Calculated properties

Compound; System; Method; Remark; Initial-state Zn 1s binding-energy shift (relative to its element's mean in the defect-free film) [eV]; Initial-state Zn 1s binding-energy shift (relative to the same atom without the defect) [eV]
InGaZnO4 in a low-density amorphous state at 5.24 g/cm³; "Zn atom (neighbours O at 1.97, 2.00 and 2.03 Å; H at 1.66 Å; nearest metal Zn at 2.80 Å; 1.66 Å from the defect) at interstitial H (charge -1; as H on metal; nearest metals Zn at 1.7 Å, Zn at 1.8 Å, Ga at 3.3 Å, In at 3.5 Å and In at 3.6 Å)"; DFT (r2SCAN); "not checked against measurements; a learned potential made the glass; usually not the lowest form at this charge; includes a lasting rearrangement of the glass; without the cell's charged background, about 0.2 eV higher per unit of positive charge; with the core hole its sign may differ"; 0.56; 0.79
amorphous In-Ga-Zn oxide (In:Ga:Zn = 1:1:4); "Zn atom (neighbours O at 1.88, 1.95, 1.99 and 2.00 Å; nearest metal Zn at 2.70 Å; 3.9 Å from the defect) at interstitial H (charge +1; as a hydroxyl; nearest metals Zn at 2.5 Å, In at 2.6 Å, Ga at 2.7 Å, In at 2.8 Å and Zn at 2.9 Å)"; DFT (r2SCAN); "not checked against measurements; a learned potential made the glass; without the cell's charged background, about 0.2 eV higher per unit of positive charge; with the core hole its sign may differ"; -0.41; -0.52
amorphous In-Ga-Zn oxide (In:Ga:Zn = 1:3:6); "Zn atom (bonded to 5 O; 3.06 Å from the defect) at interstitial H (charge -1; as H on metal; nearest metals Ga at 1.6 Å, Ga at 2.3 Å, Zn at 2.6 Å, Zn at 3.1 Å and Zn at 3.3 Å)"; DFT (r2SCAN); "not checked against measurements; a learned potential made the glass; usually not the lowest form at this charge; without the cell's charged background, about 0.2 eV higher per unit of positive charge; with the core hole its sign may differ"; -0.51; 0.07
amorphous ternary oxide containing gallium and zinc in a mole ratio of 1 to 1; "Zn atom (neighbours O at 1.95, 2.05 and 2.15 Å; H at 1.56 Å; nearest metal Ga at 3.05 Å; 1.56 Å from the defect) at an O vacancy holding two H (charge 0; as two H on metals; the missing O was bonded to 2 Ga and 2 Zn; nearest metals Ga at 1.9 Å, Zn at 2.3 Å, Zn at 2.7 Å, Zn at 3.0 Å and Ga at 3.0 Å)"; DFT (r2SCAN); "not checked against measurements; a learned potential made the glass; with the core hole its sign may differ"; 0.17; -0.12
amorphous In-Ga-Zn oxide (In:Ga:Zn = 1:1:2); "Zn atom (bonded to 4 O and 1 H; to 4 O without the defect; 2.20 Å from the defect) at interstitial H (charge -1; as H on metal; nearest metals In at 1.8 Å, In at 1.9 Å, Zn at 2.2 Å, Zn at 2.9 Å and Zn at 3.2 Å)"; DFT (r2SCAN); "not checked against measurements; a learned potential made the glass; usually not the lowest form at this charge; includes a lasting rearrangement of the glass; without the cell's charged background, about 0.2 eV higher per unit of positive charge; with the core hole its sign may differ"; 0.30; 0.18
amorphous In-Ga-Zn oxide (In:Ga:Zn = 2:1:1); "Zn atom (bonded to 4 O; 2.73 Å from the defect) at interstitial H (charge -1; as a hydroxyl; nearest metals Ga at 2.4 Å, Zn at 2.5 Å, In at 2.6 Å, Zn at 2.7 Å and Ga at 3.1 Å)"; DFT (r2SCAN); "not checked against measurements; a learned potential made the glass; metals trap two of the electrons, and in HSE06 such forms are almost never as stable as charge +1; includes a lasting rearrangement of the glass; without the cell's charged background, about 0.2 eV higher per unit of positive charge; with the core hole its sign may differ"; -0.12; 0.09
amorphous ternary oxide containing gallium and zinc in a mole ratio of 1 to 2; "Zn atom (bonded to 4 O; 3.70 Å from the defect) at an O vacancy (charge 0; the missing O was bonded to 2 Ga and 2 Zn; nearest metals Ga at 1.6 Å, Ga at 1.7 Å, Zn at 2.6 Å, Zn at 2.8 Å and Zn at 3.3 Å)"; DFT (r2SCAN); "not checked against measurements; a learned potential made the glass; includes a lasting rearrangement of the glass; with the core hole its sign may differ"; -0.38; -0.46
a-InGaZnO (In:Ga:Zn = 4:2:3); "Zn atom (bonded to 5 O; 3.97 Å from the defect) at interstitial H (charge -1; as H on metal; nearest metals In at 2.0 Å, In at 2.0 Å, In at 2.3 Å, Zn at 3.0 Å and Zn at 3.0 Å)"; DFT (r2SCAN); "not checked against measurements; a learned potential made the glass; usually not the lowest form at this charge; includes a lasting rearrangement of the glass; without the cell's charged background, about 0.2 eV higher per unit of positive charge; with the core hole its sign may differ"; -0.22; -0.08